Simulation summary

With r²SCAN, we obtain for NbAs [I4_1md] (+1% biaxial strain in the (110) plane) an energy relative to the unstrained cell of 4.222 meV/atom and a mean in-plane stress, positive in tension of 3.753 GPa. Calculations on A15 V3Au (+2.4% biaxial strain in the (001) plane, other dimensions held) with HSE yield an energy relative to the unstrained cell of 25.85 meV/atom and a mean in-plane stress, positive in tension of 11.54 GPa. With AM05, we obtain for Bi2S3 [R-3c] (+1.6% uniaxial strain along [0001]) an energy relative to the unstrained cell of 0.630 meV/atom and a uniaxial stress, positive in tension of 0.470 GPa. Calculations on wurtzite ZnO [P63mc] (-1.5% biaxial strain in the (10-10) plane) with PET-MAD-S 1.6 (machine-learned potential) yield an energy relative to the unstrained cell of 2.878 meV/atom and a mean in-plane stress, positive in tension of -2.635 GPa. With GGA-PBEsol, we obtain for Ag3As11 [Cm] (+2% biaxial strain in the (001) plane, other dimensions held) an energy relative to the unstrained cell of 5.684 meV/atom. Calculations on AlInSbBi [Pmm2] (-0.8% biaxial strain in the (010) plane) with r²SCAN yield an energy relative to the unstrained cell of 1.244 meV/atom and a mean in-plane stress, positive in tension of -0.724 GPa. With GGA-PBEsol, we obtain for chalcopyrite ZnSiP2 [I-42d] (+1.5% biaxial strain in the (001) plane, other dimensions held) an energy relative to the unstrained cell of 4.714 meV/atom and a mean in-plane stress, positive in tension of 2.926 GPa. Calculations on BSiPN4 [R3] (+1.5% biaxial strain in the (10-10) plane) with PBEsol+D3 yield an energy relative to the unstrained cell of 7.269 meV/atom and a mean in-plane stress, positive in tension of 6.411 GPa. With PET-MAD-S 1.6 (machine-learned potential), we obtain for InAl5AsSb5 [P3m1] (-1.5% biaxial strain in the (11-20) plane) an energy relative to the unstrained cell of 4.210 meV/atom and a mean in-plane stress, positive in tension of -1.555 GPa. With PET-OMAD-S (machine-learned potential), we obtain for ordered Ga0.5Al0.5BN2 [Amm2] (+1.6% biaxial strain in the (001) plane) an energy relative to the unstrained cell of 5.865 meV/atom and a mean in-plane stress, positive in tension of 6.981 GPa. With MS0, we obtain for ordered Cs0.5Rb0.5AlS2 [C2] (-3% uniaxial strain along [010]) an energy relative to the unstrained cell of 1.767 meV/atom and a uniaxial stress, positive in tension of -0.583 GPa. With GFN1-xTB (tight binding), we obtain for Al6P5As [C222] (+0.8% uniaxial strain along [010]) an energy relative to the unstrained cell of 0.280 meV/atom and a uniaxial stress, positive in tension of 0.528 GPa. With PET-MAD-S 1.6 (machine-learned potential), we obtain for BaPb3S4 [Cmmm] (-1.6% uniaxial strain along [010]) an energy relative to the unstrained cell of 2.948 meV/atom and a uniaxial stress, positive in tension of -2.115 GPa. With r²SCAN, we obtain for ceria (CeO2) [Fm-3m] (+1% biaxial strain in the (111) plane) an energy relative to the unstrained cell of 1.638 meV/atom and a mean in-plane stress, positive in tension of 2.282 GPa. With vdW-DF2, we obtain for CdTe (-1% biaxial strain in the (111) plane) an energy relative to the unstrained cell of 1.549 meV/atom and a mean in-plane stress, positive in tension of -0.552 GPa. With Stillinger-Weber (force field), we obtain for ordered CdS0.4Se0.6 [R3m] (+0.5% biaxial strain in the (0001) plane) an energy relative to the unstrained cell of 0.507 meV/atom and a mean in-plane stress, positive in tension of 0.607 GPa. Calculations on BeMgZn2S4 [P-42m] (-1% biaxial strain in the (100) plane) with MS1 yield an energy relative to the unstrained cell of 1.446 meV/atom and a mean in-plane stress, positive in tension of -1.108 GPa. With MEAM (force field), we obtain for VPt [P4/mmm] (+3% biaxial strain in the (100) plane) an energy relative to the unstrained cell of 39.46 meV/atom and a mean in-plane stress, positive in tension of 13.07 GPa. With MACE-MPA-0 (machine-learned potential), we obtain for InAuI2 [C2/m] (-0.5% uniaxial strain along [100]) an energy relative to the unstrained cell of 0.010 meV/atom and a uniaxial stress, positive in tension of -0.016 GPa. Calculations on CsRb2MgBr5 [Immm] (+1.5% biaxial strain in the (100) plane) with mBEEF yield an energy relative to the unstrained cell of 1.524 meV/atom and a mean in-plane stress, positive in tension of 0.504 GPa. Calculations on hexagonal diamond Si [P6_3/mmc] (+3% biaxial strain in the (10-10) plane, other dimensions held) with LDA yield an energy relative to the unstrained cell of 24.91 meV/atom and a mean in-plane stress, positive in tension of 6.256 GPa. With SG4, we obtain for In2AlN3 [P-3m1] (-0.8% biaxial strain in the (0001) plane) an energy relative to the unstrained cell of 2.204 meV/atom and a mean in-plane stress, positive in tension of -3.793 GPa. Calculations on B2NP [Pmc2_1] (-1.2% biaxial strain in the (100) plane) with GGA-PBEsol yield an energy relative to the unstrained cell of 5.148 meV/atom and a mean in-plane stress, positive in tension of -8.043 GPa. With PET-MAD-S 1.6+D3(BJ) (machine-learned potential), we obtain for orthorhombic Cd2SnO4 (+0.75% uniaxial strain along [001]) an energy relative to the unstrained cell of 0.454 meV/atom and a uniaxial stress, positive in tension of 1.553 GPa. Calculations on ordered Mg0.5Zn0.25Cd0.25Se [Cm] (+3% biaxial strain in the (010) plane, other dimensions held) with GGA-PBEsol yield an energy relative to the unstrained cell of 16.20 meV/atom and a mean in-plane stress, positive in tension of 3.177 GPa. Calculations on ordered Ga0.75Al0.25As0.5Sb0.5 [R3m] (+1% uniaxial strain along [1-100]) with GAM yield an energy relative to the unstrained cell of 0.513 meV/atom and a uniaxial stress, positive in tension of 0.746 GPa. Calculations on CsCuSe [Cmcm] (+1.2% uniaxial strain along [100]) with LDA yield an energy relative to the unstrained cell of 0.331 meV/atom and a uniaxial stress, positive in tension of 0.265 GPa. Calculations on InBiO4 [Cmmm] (-0.75% biaxial strain in the (001) plane) with r2SCAN+D3(BJ) yield an energy relative to the unstrained cell of 1.118 meV/atom and a mean in-plane stress, positive in tension of -1.814 GPa. With optPBE-vdW, we obtain for Na2Pd3O4 [Immm] (-1% uniaxial strain along [001]) an energy relative to the unstrained cell of 0.524 meV/atom and a uniaxial stress, positive in tension of -1.101 GPa. Calculations on BeHg2Zn2Se5 [I-4m2] (+2.4% uniaxial strain along [100], other dimensions held) with GGA-PBEsol yield an energy relative to the unstrained cell of 3.944 meV/atom and a uniaxial stress, positive in tension of 2.206 GPa. With TPSS, we obtain for AlBAs2 [R3m] (-2% biaxial strain in the (0001) plane) an energy relative to the unstrained cell of 8.961 meV/atom and a mean in-plane stress, positive in tension of -3.979 GPa. Calculations on ordered Zn0.25Cd0.75S0.25Se0.5Te0.25 [Cm] (+2% uniaxial strain along [010]) with r²SCAN yield an energy relative to the unstrained cell of 1.646 meV/atom and a uniaxial stress, positive in tension of 0.944 GPa.